{"compound": "monoclinic KO3Cl", "system": "(010) surface, 11.2 Å thick layer", "method": "DFT-LDA", "E_surf [J/m²]": 0.31}
{"compound": "WGeSi", "space_group": "No. 107", "system": "(110) surface, 7.0 Å thick layer", "method": "DFT (PBE)", "density of states within about 0.2 eV of the Fermi energy [states/eV per atom]": 0.659}
{"compound": "HgZn3S4", "space_group": "Cm", "system": "(010) surface, 9.6 Å film", "method": "LAK", "remark": "doubtful: it includes the strain energy of another functional's geometry", "E_surf [J/m²]": 0.40}
{"compound": "FeNbO4", "space_group": "F222", "system": "Zn substituting for Fe, 1 in 8", "method": "PBEsol+U", "total spin moment ms of the cell [μ_B]": 4, "maximum spin magnetic moment on a single atom [μ_B]": 4.071}